r2SCAN+U+rVV10 predicts that Cu₂CoI₄ (P4̄2m) has a calculated minimum direct band gap of 1.30 eV. r²SCAN predicts that CsB₃H₈ (Cmcm) has a calculated minimum direct band gap of 6.38 eV. HSE06 gives RbSb₂O₃I (R3m) a calculated minimum direct band gap of 4.26 eV. HSE06 predicts that rhombohedral KAsF₆ has a calculated minimum direct band gap of 8.11 eV, a density of 3.13 g/cc and an E_hull (compound itself excluded from the hull) of -232 meV per atom. HSE06 gives Cs2PdI2Cl4 (I4/mmm) a calculated minimum direct band gap of 1.70 eV. HSE06 predicts that CsAuHg (P4/nmm) has a calculated minimum direct band gap of 0.43 eV. HSE06 gives Rb2NiP2 (Cmcm) a calculated minimum direct band gap of 1.99 eV. HSE06 gives PbCdO₂F₂ (Fdd2) a calculated minimum direct band gap of 1.15 eV.